First-principles data

Within r2SCANh, KCdP (space group P4/nmm) is found to have a calculated smallest direct gap of 1.505 eV.